Simulation summary

formula & space group & system & functional & remark & heat of formation [eV/atom] \\
\hline
Cu2ScGaO4 & P-3m1 & - & PBE & - & -1.8 \\
Ru$_{2}$Pt & P$\bar{6}$2m & - & PBE & - & 0.1 \\
TaTi3Si4 & Pm & - & vdW-DF-cx & - & -0.7 \\
CSi$_{3}$ & R3 & - & LDA & doubtful: it includes the strain energy of another functional's geometry & 0.2 \\
Ag$_{2}$CuBi & P3m1 & - & MACE-MPA-0 (machine-learned potential) & - & 0.2 \\
MnCoPt$_{6}$ & R$\bar{3}$m & - & MACE-MPA-0 (machine-learned potential) & - & 0.0 \\
ordered Sn$_{0.625}$Ge$_{0.375}$ & Cm & Cm order with 75% unlike pairs & PBEsol & - & 0.1 \\
Ti$_{3}$TaSi$_{8}$ & C222 & - & SCAN & doubtful: it includes the strain energy of another functional's geometry & -0.5 \\